First-principles data

According to HSE06, Y₃In₃Ga₂N₈ (space group Pm) has a calculated widest gap near the Fermi level of 1.751 eV and a calculated gap between filled and empty levels of 1.751 eV.